Crystal & Case & Functional & Remark & Result \\
\hline
amorphous Al$_2$O$_3$ film surface with an areal OH density of 7.2/nm² & HfI4 adsorbed, 1.11 nm² cell & transition-state theory on r2SCAN+rVV10 & not checked against measurements; includes a surface proton's move; one patch of a glass that a learned potential made; the slab has a lower form & Arrhenius activation energy of molecular desorption (250 °C) 2.27 eV; log10 of the prefactor of molecular desorption in s⁻¹ (250 °C) 18.8; log10 of the rate constant of molecular desorption in s⁻¹ (150 °C) -8.2; log10 of the rate constant of molecular desorption in s⁻¹ (250 °C) -3.0; log10 of the rate constant of molecular desorption in s⁻¹ (350 °C) 0.5; log10 of the rate constant of molecular desorption in s⁻¹ (450 °C) 3.0 \\
gas-phase dissociative electron attachment e⁻ + ZrCl4(SMe2) → ZrCl3(SMe2) + Cl⁻ & - & B2GP-PLYP-D3(BJ)//ωB97X-D3(BJ) & not checked against measurements & thermochemical threshold energy at 0 K 1.30 eV \\